First-principles data

* monoclinic Cd2CsKPo2S [Cm, #8], +3.6% biaxial strain in the (001) plane: r2SCAN+rVV10 volume per atom 37 Å3/atom
* tetragonal ordered Sn0.75Ge0.25O2 [P-4m2, #115], at 2.5 GPa: rigid-ion Morse (force field) volume per atom 12 Å3/atom